| Formula | Symmetry | System | Method | Remark | Result |
|---|---|---|---|---|---|
| Zn-Ta co-doped wurtzite AlN with 33.3% Zn and 16.7% Ta on the cation sites | - | σ = 0, single SQS configuration, Al₂₄Zn₁₆Ta₈N₄₈ | DFT (LDA) | the same calculation in r2SCAN+rVV10 missed its lab check; linear only in small strains | electromechanical coupling factor kt² 14.9 % |
| commensurately strained Al₀.₂₅Ga₀.₇₅N on (0001) GaN | - | Ga atom (bonded to 4 N at 1.95 to 1.96 Å; 1.0 Å into the GaN from the interface at the Ga face (0001) of GaN) in a stack | DFT-HSE06 | one small model of the interface; the alloy is an ordered stand-in | IAO atomic charge of gallium in the electronic ground state 0.85 e |
| Ag₂Sr | No. 74 | structure optimized with r2SCAN, axes chosen so that c > b > a | PBEsol + Boltzmann transport with a constant mean free path | the same calculation in r2SCAN missed its lab check | normal Hall coefficient at 295 K (low field along a, negative for n-type conduction) -5.08 ×10⁻¹⁰ m³/C; ordinary low-field Hall coefficient RH for B ∥ b at 295 K (negative for electrons) -3.19 ×10⁻¹⁰ m³/C; 295 K low-field ordinary Hall coefficient (B along c, electrons negative, holes positive) -2.15 ×10⁻¹⁰ m³/C; orientation-averaged normal Hall coefficient at 295 K (low field, negative for n-type conduction) -3.47 ×10⁻¹⁰ m³/C |
| electron-impact fragmentation of InF(OH) gas into the positive ion InF⁺ and the negative ion OH⁻ | - | - | r2SCAN-D4//ωB97X-D3(BJ) | not checked against measurements | thermodynamic threshold energy at 0 K 9.90 eV |
| amorphous HfO2 with 6.7 OH per nm² | - | reaction OH* + BuCCH → C6H9* + H2O (BuCCH = 1-hexyne), 1.19 nm² cell | rev-vdW-DF2//r2SCAN+rVV10 | r2SCAN+rVV10 missed its lab check on barriers; one patch of a glass that a learned potential made | ΔE‡ (from the adsorbed state) 1.08 eV; ETS relative to the separated reactants 0.22 eV |
| amorphous SiO2 with 4.1 OH per nm² | - | reaction [C2H3O2]* + HfCp(NMe2)3 → NMe2* + [C2H3O2]Hf(C5H5)(NMe2)2 (HfCp(NMe2)3 = (cyclopentadienyl)tris(dimethylamido)hafnium) at a full inhibitor layer of acetic acid (bound by AcOH + OH* → C2H3O2* + H2O; 3.4 per nm²), less one molecule per cell,, 1.45 nm² cell | rev-vdW-DF2//r2SCAN+rVV10 | not checked against measurements; an unconfirmed saddle; one patch of a glass that a learned potential made; the slab has a lower form | ETS relative to the separated reactants 0.31 eV; ΔE‡ (from the adsorbed state) 1.11 eV |
| BaCu2As2 | I4/mmm | r2SCAN structure | r2SCAN + Boltzmann transport with a constant mean free path | not checked against measurements | three-axis average of the transverse orbital MR at a field-mean free path product of 100 T nm 1.4 %; three-axis average of the transverse orbital MR at a field-mean free path product of 1000 T nm 36 %; longitudinal orbital magnetoresistance Δρ/ρ at Bℓ = 100 T nm, averaged over three axes 0.52 %; longitudinal orbital magnetoresistance Δρ/ρ at Bℓ = 1000 T nm, averaged over three axes 9.7 % |
| bare TiN(100) | - | tetrakis(dimethylamido)molybdenum adsorbed on a full inhibitor layer of butanethiol (bound by BuSH → C4H9S* + ½ H2; 5.6 per nm²), less one molecule per cell,, 1.78 nm² cell | transition-state theory on r2SCAN+rVV10 | not checked against measurements; its electronic state is in doubt; the reference layer relaxed to a lower form; with estimated vibrations | log10 of the rate constant for non-dissociative desorption in s⁻¹ at 150 °C 11.9 |
| ionizing electron–TiCl₄(PH₃) collision producing TiCl₄ + PH₃⁺ + 2e in the gas phase | - | - | ωB97M-V//ωB97X-D3(BJ) | not checked against measurements | thermodynamic threshold energy at 0 K 9.96 eV |
| gas-phase reaction Ir(CH₂CHCH₂)(CO)₃ + HCOOH → Ir(HCOO)(CO)₃ + CH₃CHCH₂ | - | - | ωB97M-V//ωB97X-D3(BJ) | this method missed its lab check on transition metals' reaction enthalpies | enthalpy change of the reaction at 298 K -14.7 kJ mol⁻¹; reaction free energy ΔG at 100 °C and 1 bar -21.4 kJ mol⁻¹; reaction free energy ΔG at 200 °C and 1 bar -23.3 kJ mol⁻¹; reaction free energy ΔG at 300 °C and 1 bar -25.1 kJ mol⁻¹; reaction free energy ΔG at 400 °C and 1 bar -26.8 kJ mol⁻¹ |
| amorphous Ga-Zn oxide (Ga:Zn = 1:2) | - | Zn atom (neighbours O at 1.93, 1.95 and 1.96 Å; H at 1.68 Å; nearest metal Zn at 2.89 Å; 1.68 Å from the defect) at interstitial H (charge 0; as H on metal; nearest metals Zn at 1.7 Å, Zn at 1.9 Å, Ga at 2.9 Å, Zn at 3.6 Å and Ga at 3.7 Å) | LAK on r2SCAN geometries | a learned potential made the glass; the structure isn't a minimum in HSE06; the isotropic part lacks core polarization; this form is never the stable one in HSE06 | ⁶⁷Zn isotropic hyperfine parameter A_iso -54.0 MHz; principal value of A(⁶⁷Zn) with the smallest magnitude -37.4 MHz; principal ⁶⁷Zn HFCC (middle in magnitude) -49.0 MHz; principal ⁶⁷Zn hyperfine coupling constant of largest magnitude -75.5 MHz |
| 2H-tungsten(IV) selenide | No. 194 | O(Se)–Hᵢ, 2H polytype, at the measured lattice, charge -1, atom: Se with 3 W at 2.52 Å, 3.3 Å from the defect | HSE06 ΔSCF on r2SCAN geometries | such values missed their lab check, which had only other elements | Se 3d core-level binding energy shift from the defect-free crystal -0.58 eV |
| VOCl(H₂O)₄⁺ (aq) | - | distorted Oh, 2S+1 = 2 | B3LYP-D4/C-PCM with no outer waters | - | length of the O–H bond to the most positive H atom 0.972 Å; zero-point energy 273.1 kJ mol⁻¹; V coordination number 6 |
| neutral Co atom interacting with a neutral Bi atom in vacuum | - | CM-frame energies, classical scattering off the repulsive wall of the lowest electronic state found | scalar-relativistic r2SCAN | not checked against measurements | transport cross-section σtr at E = 100 eV 4.76 Å²; transport cross-section σtr at E = 300 eV 3.05 Å²; transport cross-section σtr at E = 1000 eV 1.70 Å²; transport cross-section σtr at E = 3000 eV 0.939 Å² |
| gaseous isobutane | - | C atom (bonded to 3 H and C; one of 3 alike), free molecule | r2SCAN+rVV10 | - | internuclear distance of the carbon-hydrogen bond 1.09 Å; bonded C–C distance 1.53 Å |
| zinc blende boron nitride | - | interstitial F (Fᵢ) diffusion, path: the lowest for long-range travel, charge -1 | DFT-r2SCAN | depends on the cell's size; not checked against measurements | Em 1.23 eV; migration volume (positive if pressure raises the barrier) 2.0 Å^3; strain derivative of the migration barrier for biaxial strain in the (001) plane (tensile positive), minimum over orientations -91 meV/%; highest slope of migration energy vs. tensile biaxial strain in the (001) plane among hop orientations -68 meV/%; min. dE_m/dε over orientations (uniaxial stress ∥ [110], tensile ε > 0) -287 meV/%; max. dE_m/dε over orientations (uniaxial stress ∥ [110], tensile ε > 0) 196 meV/% |